Computed values

| Crystal | Space group | Case | Theory | Result |
|---|---|---|---|---|
| SrCa2Tl4O9 | R32 | - | r2SCAN | average volume per atom 15 Å³/atom |
| Pt4SnSe10 | #12 | under 3 GPa | MVS | D(E) averaged from about 0.4 eV below to about 0.4 eV above EF 0.145 states/eV per atom |
| PtSn3S8 | #164 | - | HSE06+D3(BJ) | calculated energy gap 1.6 eV |
| Ni2PdPtFe2 | #123 | - | v2-sregTM | total magnetic moment per atom 1.3 μ_B/atom |
| Mg2P2O7 (magnesium diphosphate) | #14 | - | r²SCAN0 | calculated lowest direct bandgap 8.956 eV |
| Co2Ge (dicobalt germanide) | #62 | - | r2SCAN | D(E) averaged from about 0.4 eV below to about 0.4 eV above EF 0.750 states/eV per atom; degree of spin polarisation around EF -42.84 %; maximum local spin moment 1.130 μB |
| Mn2AlSi | I4/mmm | spins ferromagnetic | r2SCAN | average volume per atom 12 Å³/atom |
| Ag3Cu3La2Sr | #189 | uniaxial [11-20] strain of -1.6% | PBEsol | D(E) averaged from about 0.2 eV below to about 0.2 eV above EF 0.637 states/eV per atom; strain-induced change in total energy 0.766 meV/atom; uniaxial stress σ (positive in tension) -0.723 GPa |
| Li14P2N6O3 | #147 | biaxial ε∥ = +1.2%, (0001) plane | PBEsol | electron band mass 0.63 m_0 |
| InBiTe3 | #160 | - | HSE06+D3 | density ρ 7.131 g/cm³; avg. NN distance rNN 2.988 Å; unit cell dimension a 4.309 Å; lattice constant c 30.70 Å; d_avg (Te site to first-shell neighbours) 3.071 Å |
| InPt2Zr | #131 | - | r2SCAN | density ρ 13.41 g/cm³; avg. NN distance rNN 2.842 Å; unit cell dimension a 6.682 Å; lattice constant c 6.614 Å |
| Nb2CoIr | Pmn21 | -3% biaxial strain in the (010) plane | r2SCAN | average volume per atom 16 Å³/atom |